Simulation summary

| Crystal | Space group | Theory | Result |
|---|---|---|---|
| Ba2PdSi | R3m, rhombohedral | r2SCAN+rVV10 | average atomic basin volume of barium from Bader analysis 48.1 Å^3; average atomic basin volume of palladium from Bader analysis 26.3 Å^3; average atomic basin volume of silicon from Bader analysis 26.4 Å^3 |
| MgMnRh2 | P4/mmm | r2SCAN meta-GGA | average atomic basin volume of magnesium from Bader analysis 5.1 Å^3; average atomic basin volume of manganese from Bader analysis 10.5 Å^3; average atomic basin volume of rhodium from Bader analysis 20.8 Å^3 |
| BaAgInGe2 | I-4m2, tetragonal | r2SCAN meta-GGA | average atomic basin volume of barium from Bader analysis 26.9 Å^3; average atomic basin volume of silver from Bader analysis 22.9 Å^3; average atomic basin volume of indium from Bader analysis 23.4 Å^3; average atomic basin volume of germanium from Bader analysis 24.9 Å^3 |
| WNi5Zn4 | P4/mmm | r2SCAN meta-GGA | average atomic basin volume of tungsten from Bader analysis 14.3 Å^3; average atomic basin volume of nickel from Bader analysis 11.9 Å^3; average atomic basin volume of zinc from Bader analysis 11.2 Å^3 |
| WMn2P12 | C2/c, monoclinic | r2SCAN meta-GGA | average atomic basin volume of tungsten from Bader analysis 14.5 Å^3; average atomic basin volume of manganese from Bader analysis 9.6 Å^3; average atomic basin volume of phosphorus from Bader analysis 15.2 Å^3 |
| YScCS | P63mc, hexagonal | r2SCAN meta-GGA | average atomic basin volume of yttrium from Bader analysis 13.9 Å^3; average atomic basin volume of scandium from Bader analysis 10.2 Å^3; average atomic basin volume of carbon from Bader analysis 19.6 Å^3; average atomic basin volume of sulfur from Bader analysis 25.4 Å^3 |
| IrCuAg | P4/nmm, tetragonal | r2SCAN meta-GGA | average atomic basin volume of iridium from Bader analysis 15.3 Å^3; average atomic basin volume of copper from Bader analysis 11.3 Å^3; average atomic basin volume of silver from Bader analysis 16.3 Å^3 |
| Mg2Ti2Ir3 | R-3m, rhombohedral | r2SCAN meta-GGA | average atomic basin volume of magnesium from Bader analysis 6.4 Å^3; average atomic basin volume of titanium from Bader analysis 9.7 Å^3; average atomic basin volume of iridium from Bader analysis 28.3 Å^3 |
| Y4PdC2 | Cmcm, orthorhombic | r2SCAN meta-GGA | average atomic basin volume of yttrium from Bader analysis 16.7 Å^3; average atomic basin volume of palladium from Bader analysis 33.5 Å^3; average atomic basin volume of carbon from Bader analysis 21.3 Å^3 |
| Ca2NbVO6 | P-1, triclinic | r2SCAN+U | average atomic basin volume of calcium from Bader analysis 11.8 Å^3; average atomic basin volume of niobium from Bader analysis 8.7 Å^3; average atomic basin volume of vanadium from Bader analysis 7.7 Å^3; average atomic basin volume of oxygen from Bader analysis 12.9 Å^3 |
| Ag4Zn4Ga | I4/mmm, tetragonal | r2SCAN meta-GGA | average atomic basin volume of silver from Bader analysis 17.5 Å^3; average atomic basin volume of zinc from Bader analysis 14.0 Å^3; average atomic basin volume of gallium from Bader analysis 15.1 Å^3 |
| α-BeCl2 | Ibam | r2SCAN+rVV10 | average atomic basin volume of beryllium from Bader analysis 1.8 Å^3; average atomic basin volume of chlorine from Bader analysis 31.6 Å^3 |
| KCaAsCl6 | P312, trigonal | r2SCAN+rVV10 | average atomic basin volume of potassium from Bader analysis 21.7 Å^3; average atomic basin volume of calcium from Bader analysis 13.1 Å^3; average atomic basin volume of arsenic from Bader analysis 14.0 Å^3; average atomic basin volume of chlorine from Bader analysis 34.5 Å^3 |
| KNdTe2 | R-3m, rhombohedral | r2SCAN+rVV10 | average atomic basin volume of potassium from Bader analysis 22.3 Å^3; average atomic basin volume of neodymium from Bader analysis 21.6 Å^3; average atomic basin volume of tellurium from Bader analysis 51.8 Å^3 |
| Ba4Ru3O10 | Cmce, orthorhombic | r2SCAN meta-GGA | average atomic basin volume of barium from Bader analysis 22.8 Å^3; average atomic basin volume of ruthenium from Bader analysis 10.4 Å^3; average atomic basin volume of oxygen from Bader analysis 12.9 Å^3 |
| Y2Pd7Al12 | P-6, hexagonal | r2SCAN meta-GGA | average atomic basin volume of yttrium from Bader analysis 16.4 Å^3; average atomic basin volume of palladium from Bader analysis 29.6 Å^3; average atomic basin volume of aluminum from Bader analysis 9.1 Å^3 |
| LaCoRh2Ga4 | R-3m, rhombohedral | r2SCAN meta-GGA | average atomic basin volume of lanthanum from Bader analysis 23.6 Å^3; average atomic basin volume of cobalt from Bader analysis 11.8 Å^3; average atomic basin volume of rhodium from Bader analysis 20.0 Å^3; average atomic basin volume of gallium from Bader analysis 15.0 Å^3 |
| Ca4Ni3C4N | C2/m, monoclinic | r2SCAN meta-GGA | average atomic basin volume of calcium from Bader analysis 13.7 Å^3; average atomic basin volume of nickel from Bader analysis 18.7 Å^3; average atomic basin volume of carbon from Bader analysis 15.6 Å^3; average atomic basin volume of nitrogen from Bader analysis 10.7 Å^3 |
| V8Cr2Mn | C2/m, monoclinic | r2SCAN meta-GGA | average atomic basin volume of vanadium from Bader analysis 12.1 Å^3; average atomic basin volume of chromium from Bader analysis 14.2 Å^3; average atomic basin volume of manganese from Bader analysis 14.8 Å^3 |
| Cs2Th(SH)2S2 | P-1, triclinic | r2SCAN+rVV10 | average atomic basin volume of cesium from Bader analysis 38.1 Å^3; average atomic basin volume of thorium from Bader analysis 21.0 Å^3; average atomic basin volume of hydrogen from Bader analysis 7.2 Å^3; average atomic basin volume of sulfur from Bader analysis 34.9 Å^3 |
| BaMgCuAs2 | I-4m2, tetragonal | r2SCAN meta-GGA | average atomic basin volume of barium from Bader analysis 27.1 Å^3; average atomic basin volume of magnesium from Bader analysis 6.0 Å^3; average atomic basin volume of copper from Bader analysis 17.0 Å^3; average atomic basin volume of arsenic from Bader analysis 32.5 Å^3 |
| AlCr2VO6 | R3, rhombohedral | r2SCAN+U | average atomic basin volume of aluminum from Bader analysis 3.2 Å^3; average atomic basin volume of chromium from Bader analysis 7.7 Å^3; average atomic basin volume of vanadium from Bader analysis 7.8 Å^3; average atomic basin volume of oxygen from Bader analysis 11.5 Å^3 |
| rock salt-derived Mg2NbN3 | C2/m, monoclinic | r2SCAN meta-GGA | average atomic basin volume of magnesium from Bader analysis 4.7 Å^3; average atomic basin volume of niobium from Bader analysis 9.4 Å^3; average atomic basin volume of nitrogen from Bader analysis 14.6 Å^3 |
| Y2Rh3PdIn2 | P3m1, trigonal | r2SCAN meta-GGA | average atomic basin volume of yttrium from Bader analysis 15.1 Å^3; average atomic basin volume of rhodium from Bader analysis 21.8 Å^3; average atomic basin volume of palladium from Bader analysis 21.6 Å^3; average atomic basin volume of indium from Bader analysis 19.6 Å^3 |